r2SCAN+SOC predicts that the (001) surface plane of Mg-Pd compound MgPd2 (#62) (12.2 Å film) has a surface energy of 1.5 J/m^2.
r2SCAN+D4 gives the (11-20) surface plane of CuInO3 (copper indium oxide) (#160) (10.2 Å film) (remark: doubtful: the cells may differ in a second way, such as a distortion that only some of them made, so their differences needn't come from the stated change) a surface energy of 0.9 J/m^2.
r2SCAN+rVV10 predicts that the (0001) surface plane of InCrO3 (indium chromium oxide) (#148) (9.4 Å film) (remark: doubtful: it includes the strain energy of another functional's geometry) has a surface energy of 1.5 J/m^2.
HSE06 predicts that the (001) surface plane of Pd-Ag compound Pd4Ag5 (#139) (4.0 Å film) (remark: doubtful: it includes the strain energy of another functional's geometry) has a surface energy of 1.1 J/m^2.